{"formula": "corundum (aluminum oxide)", "case": "(C_O + V_O) complex, charge -1, spin 1/2, about C1 symmetry, nucleus: Al with 5 O at 1.85 to 1.99 Å, 3.27 Å from the atom with the most spin", "xc": "r2SCAN on HSE06 geometries", "²⁷Al quadrupolar coupling constant [MHz]": 5.69, "net spin within the atom's Voronoi cell [electrons]": 0.182}